formula, system, method, remark, result
originally bare (10-10) face of wurtzite-type ZnO after uptake of 4.5 HBr molecules per square nanometer, in-plane supercell area: 1.34 nm2, r2SCAN+rVV10, -, "q_Br from Bader charge analysis, averaged over added Br with 2 Zn in the first coordination shell -0.55 e; mean Br-Zn bond length for added bromine bonded to 2 Zn 2.532 Å"
"α-cristobalite SiO2(101) with 4.9 single silanols per nm², after adsorbing 1.2 HCl per nm²", 1.63 nm² cell, r2SCAN+rVV10, -, "q_Cl from Bader charge analysis, averaged over added Cl with 1 Si in the first coordination shell -0.79 e; mean Cl-Si bond length for added chlorine bonded to 1 Si 2.039 Å"
"fluorinated monoclinic HfO2(001), with 7.6 bridging F per nm², after replacing 1.9 O per nm² by 2 F each", 1.05 nm² cell, r2SCAN+rVV10, the starting surface has a lower form, "q_F from Bader charge analysis, averaged over added F with 2 Hf in the first coordination shell -0.74 e; mean F-Hf bond length for added fluorine bonded to 2 Hf 2.070 Å"
"N-adsorbed Cu(110) (θ = 1.4 N/nm², initially adsorbate-free surface)", in-plane supercell area: 0.72 nm2, r2SCAN+rVV10, -, "q_N from Bader charge analysis, averaged over added N with 5 Cu in the first coordination shell -1.16 e; mean N-Cu bond length for added nitrogen bonded to 5 Cu 1.986 Å"
Si(100)-(2×1):H (one H on each dimer atom) after adsorbing 3.4 HCl per nm², in-plane supercell area: 1.18 nm2, r2SCAN+rVV10, "a rebuilt layer, which a real surface needn't reach", "q_Cl from Bader charge analysis, averaged over added Cl with 1 Si in the first coordination shell -0.77 e; mean Cl-Si bond length for added chlorine bonded to 1 Si 2.057 Å"
hydroxylated α-Al2O3(0001) at 15.3 bridging OH per 100 Å² after adsorbing 1.5 HF per 100 Å², in-plane supercell area: 1.37 nm2, r2SCAN+rVV10, "a rebuilt layer, which a real surface needn't reach", "q_F from Bader charge analysis, averaged over added F with 2 Al in the first coordination shell -0.91 e; mean F-Al bond length for added fluorine bonded to 2 Al 1.846 Å"
initially clean β-Si3N4(10-10) surface after adsorption of 2.3 HF molecules per nm², in-plane supercell area: 1.32 nm2, r2SCAN+rVV10, "a rebuilt layer, which a real surface needn't reach", "q_F from Bader charge analysis, averaged over added F with 1 Si in the first coordination shell -0.87 e; mean F-Si bond length for added fluorine bonded to 1 Si 1.582 Å"
"hydroxylated anatase TiO2(001), with 4.7 terminal OH per nm², after replacing 3.1 OH per nm² by Cl", 1.28 nm² cell, r2SCAN+rVV10, -, "q_Cl from Bader charge analysis, averaged over added Cl with 1 Ti in the first coordination shell -0.56 e; mean Cl-Ti bond length for added chlorine bonded to 1 Ti 2.255 Å"
initially clean Ge(100)-p(2×2) with buckled dimers after adsorption of 12.5 F atoms per nm², in-plane supercell area: 1.28 nm2, r2SCAN+rVV10, "a rebuilt layer, which a real surface needn't reach", "q_F from Bader charge analysis, averaged over added F with 2 Ge in the first coordination shell -0.79 e; mean F-Ge bond length for added fluorine bonded to 2 Ge 2.001 Å"